DFT results

CrO3 [Ama2], +1.6% biaxial strain in the (010) plane by DFT-LDA (remark: doubtful) => effective mass of electrons 5.44 m0
Ge3SiO8 [R-3] by DFT (PBE) => effective mass of electrons 0.21 m0